Computed values

| Formula | Symmetry | System | Functional | Remark | ΔE_f [eV] |
|---|---|---|---|---|---|
| Ca2AgCu4As3 | P-4m2 | neutral Ca vacancy, 30-atom cell, from the pure elements | optPBE-vdW | doubtful: it includes the strain energy of another functional's geometry | 2.96 |
| La₂CuGa₄Al₃ | P4̄m2, no. 115 | neutral vacant Al site (5-fold site), 30-atom cell, from the pure elements | PET-OMat-S (machine-learned potential) | - | 0.27 |
| IrCuAl₂ | Cmme, no. 67 | neutral Al on the Ir site, 32-atom cell, from the pure elements | DFT (r2SCAN) | - | 4.53 |
| Hf₄Zr₃C₇ | R3̄m, no. 166 | neutral vacant Zr site (site 1 of 2), 42-atom cell, from the pure elements | PET-OMAD-S (machine-learned potential) | - | 9.39 |
| Zr₃SSe₅ | P3m1, no. 156 | neutral vacant S site, 36-atom cell, from the pure elements | HSE06+D3(BJ) | doubtful: it includes the strain energy of another functional's geometry | 4.68 |
| SnSi5C2Ge4 | P1 | neutral Si vacancy (site 3 of 5), 24-atom cell, from the pure elements | DFT (LDA) | doubtful: it includes the strain energy of another functional's geometry | 1.90 |
| Nb4MoCN4 | P3m1 | neutral C vacancy, 40-atom cell, from the pure elements | DFT (r2SCAN) | - | 3.02 |
| TaTi₃Si₂Ge₂ | Pmm2, no. 25 | neutral vacant Si site (site 2 of 2), 32-atom cell, from the pure elements | DFT (r2SCAN) | - | 2.13 |
| Hf₅C₄N | C2/m, no. 12 | neutral vacant Hf site (next to 4 C and 2 N), 30-atom cell, from the pure elements | hybrid DFT (HSE06) | doubtful: it includes the strain energy of another functional's geometry | 8.28 |
| AgCrTiS₄ | P2/m, no. 10 | neutral Cr self-interstitial, 28-atom cell, from the pure elements | WC | doubtful: it includes the strain energy of another functional's geometry | 0.24 |
| Ti₃WGeSi₇ | P2, no. 3 | neutral Ge on the Si site (site 7 of 7), 36-atom cell, from the pure elements | r²SCAN+SOC | doubtful: it includes the strain energy of another functional's geometry | 0.51 |
| Nb6RuAu | Pm-3 | neutral Au-on-Ru antisite, 32-atom cell, from the pure elements | BEEF-vdW | doubtful: it includes the strain energy of another functional's geometry | 0.70 |
| Nb14WFe | P4/mmm | neutral Nb vacancy (site 4 of 5), 32-atom cell, from the pure elements | MACE-MPA-0 (machine-learned potential) | - | 2.86 |
| Ir3RhAl6 | P3m1 | neutral Al vacancy (site 1 of 6), 30-atom cell, from the pure elements | BLYP | doubtful: it includes the strain energy of another functional's geometry | 2.50 |
| YbNi₂Si₂ | I4/mmm, no. 139 | neutral vacant Yb site, 25-atom cell, from the pure elements | DFT (r2SCAN) | - | 4.19 |
| TiTa₂Mo₃ | P4/mmm, no. 123 | neutral vacant Mo site (next to 8 Ta), 24-atom cell, from the pure elements | PET-OMat-S (machine-learned potential) | - | 3.02 |
| Sc10Ge3Te3 | P-62m | neutral Ge-on-Te antisite, 32-atom cell, from the pure elements | SevenNet-0 (machine-learned potential) | - | -0.09 |
| dititanium nitride (Ti₂N) | P3̄m1, no. 164 | neutral vacant N site, 27-atom cell, N-rich | MACE-MPA-0 (machine-learned potential) | - | 4.10 |
| SnHf2MoS8 | C2/m | neutral Sn-on-Hf antisite, 24-atom cell, from the pure elements | vdW-DF-cx | doubtful: it includes the strain energy of another functional's geometry | 3.57 |
| Nb3Mo3AgAl | R3 | neutral Nb-on-Ag antisite, 32-atom cell, from the pure elements | hybrid DFT (HSE06) | doubtful: it includes the strain energy of another functional's geometry | -1.58 |
| Ag₇Cu | P4/mmm, no. 123 | neutral B in an interstitial position, 32-atom cell, Cu-rich | DFT (PBEsol) | - | 1.46 |
| ZrCuGa | Imm2 | neutral Cu-on-Zr antisite (site 2 of 2), 24-atom cell, from the pure elements | hybrid DFT (HSE06) | doubtful: it includes the strain energy of another functional's geometry | 2.03 |
| ordered Ga₀.₂₅Al₀.₇₅As | R3m, no. 160 | neutral vacant Al site (site 3 of 3), under -2% of biaxial strain in the (0001) plane ({111} on the underlying cubic axes), 32-atom cell, from the pure elements | DFT (LDA) | doubtful: it includes the strain energy of another functional's geometry | 3.87 |
| BaPd₆Si₄ | P6̄m2, no. 187 | neutral vacant Si site (9-fold site), 33-atom cell, from the pure elements | DFT (PBEsol) | - | 2.19 |